Q: What does r2SCAN+rVV10 give for a shorted FeCAP made of (111)-oriented Pca21 HfO2 and Ru(0001) electrodes (6 cation planes thick, hcp Ru strained to fit the film, abrupt single-domain model, polarization counted from cubic fluorite, polarized from bottom to top, with one O vacancy just under cation plane 2 from the bottom (by its place in the cubic fluorite), on a site that is fourfold in the bulk, one per 45 Å², neutral cell) (remark: not checked against measurements)?
A: The distance between the vacant site and its nearest O neighbour in the relaxed structure is 2.19 Å and the distance between the vacant site and its nearest Hf neighbour in the relaxed structure is 2.23 Å.